Calculated properties

HSE06 run on ordered In0.8Ga0.2P0.2Sb0.8 (space group R3m) finished: DOS within ~0.2 eV of EF = 0.026 states/eV per atom
PBEsol run on Zn (space group Fm-3m) finished: DOS within ~0.2 eV of EF = 0.301 states/eV per atom, mean Fermi speed = 14.49 10⁵ m/s
HSE06 run on Ru2GaAl (space group P4/mmm) finished: DOS within ~0.2 eV of EF = 0.675 states/eV per atom, mean Fermi speed = 5.227 10⁵ m/s
r²SCAN+SOC run on CaYPtGa intermetallic (space group Amm2) finished: DOS within ~0.2 eV of EF = 0.684 states/eV per atom, mean Fermi speed = 3.388 10⁵ m/s